Calculated properties

- NiAgSi4 (P4/mmm): SevenNet-0 (machine-learned potential) volume 17 Å³/atom